Calculated properties

We ran r2SCAN on YSc2Rh (space group Immm, no. 71) and found that its mean Bader charge (Y) is 0.84 e, its mean Bader charge (Sc) is 0.97 e and its mean Bader charge (Rh) is -2.77 e.